Simulation summary

We ran SCAN on AuAg (#166) and found that its DOS near EF (about ±0.2 eV) is 0.279 states/eV per atom and its average electron speed at the Fermi level is 13.65 10⁵ m/s. We ran DFT-PBE on a (110)-oriented film of PtNiSi2 (ca. 9 Å thick, outermost nickel exchanged for cobalt) and found that its DOS near EF (about ±0.2 eV) is 0.424 states/eV per atom. We ran rev-vdW-DF2 on TiTaGe2Si2 (C2) and found that its DOS near EF (about ±0.2 eV) is 0.303 states/eV per atom. When TiNbGe2Si2 (#5) is calculated with DFT-PBE, the DOS near EF (about ±0.2 eV) is 0.276 states/eV per atom. We ran optB86b-vdW on the (100) surface plane of Zr4CN (#65) (slab thickness = 7.6 Å) and found that its DOS near EF (about ±0.2 eV) is 0.767 states/eV per atom. We ran DFT (LDA) on Sn3Si (I-42d) and found that its DOS near EF (about ±0.2 eV) is 0.485 states/eV per atom. When the (100) surface plane of VMoGe4 (#11) (slab thickness = 12.6 Å) is calculated with DFT-PBEsol, the DOS near EF (about ±0.2 eV) is 0.732 states/eV per atom. We ran rev-vdW-DF2 on the (001) surface plane of HfTa2C3 (#139) (slab thickness = 20.2 Å) and found that its DOS near EF (about ±0.2 eV) is 0.330 states/eV per atom. We ran DFT-PBEsol on the (111) surface plane of bcc indium (slab thickness = 6.4 Å) and found that its DOS near EF (about ±0.2 eV) is 0.508 states/eV per atom. We ran DFT (LDA) on a 2D sheet of Ge2Si (#139) (layer number N = 1) (remark: doubtful) and found that its DOS near EF (about ±0.2 eV) is 0.433 states/eV per atom. We ran DFT-PBE on the (010) surface plane of PdNiGeSi (#11) (slab thickness = 6.9 Å) and found that its DOS near EF (about ±0.2 eV) is 0.477 states/eV per atom. When the (110) surface plane of L10 PdNi (#123) (slab thickness = 9.4 Å) is calculated with RPBE, the DOS near EF (about ±0.2 eV) is 1.698 states/eV per atom, the spin polarization near the Fermi level is -75.88 % and the maximum local spin moment is 0.964 μB.